Calculated properties

Y2Ni2Sn (Immm) | r2SCAN+rVV10 | ΔH$_{f}$: -0.60 eV per atom
ordered MoTe$_{1.5}$Se$_{0.5}$ (P3m1, No. 156) | HSE06+D3 | ΔH$_{f}$: -0.43 eV per atom